DFT results

Cu substituting for Sc at the Σ11 (113)[1-10] symmetric tilt grain boundary in L12 Al3Sc, one solute atom per 1.11 nm² | PBEsol (remark: not checked against measurements) | min E_seg vs. substitutional solute in bulk Al3Sc (E_seg < 0: segregation favored): -1.00 eV
orthorhombic SnPdY in Pnma, r²SCAN geometry, b < a < c setting | PBEsol + Boltzmann transport with a constant mean free path (remark: the same calculation in r2SCAN missed its lab check) | apparent carrier concentration from the magnitude of the mean Hall coefficient at 295 K: 2.09 ×10²² cm⁻³ | 295 K Hall mobility per nm of MFP: 1.60 cm² V⁻¹ s⁻¹